{"compound": "MgTiCu₄In₂", "space_group": "P4/mmm, no. 123", "method": "GGA-PBEsol", "remark": "without LO-TO splitting", "highest-frequency Γ mode without LO–TO splitting [cm^-1]": 254}
{"compound": "SnTe", "space_group": "R3̄m, no. 166", "system": "+1.5% biaxial strain in the (0001) plane, other dimensions held", "method": "r2SCAN+rVV10", "remark": "without LO-TO splitting", "highest-frequency Γ mode without LO–TO splitting [cm^-1]": 165}
{"compound": "NaAlTe₂", "space_group": "I4̄2d, no. 122", "method": "GGA-PBEsol", "me* [m_0]": 0.20}
{"compound": "Na2CdSnTe4", "space_group": "I-4", "method": "GGA-PBEsol", "me* [m_0]": 0.21}
{"compound": "In5GaP5As", "space_group": "P3m1", "system": "+2% biaxial strain in the (11-20) plane", "method": "r²SCAN", "calculated minimum direct energy gap [eV]": 0.270}
{"compound": "Ga3SbN3As", "space_group": "P3m1", "system": "on the lattice of Ga3AlN3As", "method": "r²SCAN", "mean NN distance [Å]": 2.084, "mean radius of the first coordination shell around the antimony site [Å]": 2.547}
{"compound": "Ba₆In₂ON", "space_group": "Fm3̄m, no. 225", "method": "r²SCAN", "mean atomic volume [Å³/atom]": 34.1}
{"compound": "CaBi₂O₄", "space_group": "C2/m, no. 12", "method": "r2SCAN+D3(BJ)", "E_f [eV/atom]": -1.88}
{"compound": "KO₃At", "space_group": "R3c, no. 161", "method": "PET-MAD-S 1.6 (machine-learned potential)", "elastic stiffness c44 [GPa]": 16.55, "isotropic Poisson ratio (VRH)": 0.323, "polycrystalline longitudinal elastic wave velocity vl [km/s]": 3.259, "polycrystalline shear wave velocity [km/s]": 1.667, "ΘD (elastic) [K]": 215.9}
{"compound": "CaNi4S2O6", "space_group": "P-3m1", "method": "GGA-PBEsol", "remark": "doubtful", "density of states N(E) averaged over approximately EF ± 0.4 eV [states/eV per atom]": 0.567, "spin polarization near the Fermi level [%]": 42.62}
{"compound": "TiO₂", "space_group": "Pna2₁, no. 33", "method": "AM05", "lowest zone-center optical phonon frequency (negative if imaginary) [cm^-1]": 10.75}
{"compound": "ScPt2Ga4", "space_group": "R-3m", "method": "r2SCAN+SOC", "density of states N(E) averaged over approximately EF ± 0.2 eV [states/eV per atom]": 0.199}
{"compound": "CH₂ClF", "space_group": "P2₁, no. 4", "system": "at 4 GPa", "method": "HSE06+D3", "calculated minimum direct energy gap [eV]": 8.159}
{"compound": "HfSn₂Se₄Te₂", "space_group": "C2/m, no. 12", "method": "rVV10", "remark": "doubtful: the cell and its end members may not have kept one structure", "mixing energy relative to Hf₃Se₄Te₂ and Sn₃Se₄Te₂ in the C2/m structure [meV atom⁻¹]": -25.85}
{"compound": "Ge₂TeS₂Se", "space_group": "Cm, no. 8", "method": "vdW-DF3-opt1", "calculated band gap [eV]": 0.51}
{"compound": "La₂Pt₂Hg", "space_group": "Immm, no. 71", "method": "HSE", "bulk modulus B [GPa]": 90}